{"formula": "monoclinic HfO₂(-111) hydroxylated to 2.3 bridged and 2.3 terminal OH groups/nm²", "case": "surface Hf atom (bonded to 6 O, and to N of the adsorbate; 1.8 Å below the adsorbate-free surface's top heavy atom; one of 2 alike) beside the adsorbed product of the step O-Hf(NEtMe)3* + O3 → O-Hf(NEtMe)2(NMeCHMe-OOOH)* (earlier: Hf(NEtMe)4 binds at O-H and loses NEtMe as HNEtMe), coverage 0.76 per nm²", "xc": "r2SCAN ΔSCF on r2SCAN+rVV10 geometries", "remark": "its lab check passed, but had no case like this; its calibration, in a metal, may not carry over; the product may have lower forms; less sure for a transition metal in a compound", "Hf 4f7/2 core-electron binding energy (CEBE) from the adsorbate-free substrate's vacuum level on a scale anchored to one measured line [eV]": 21.35}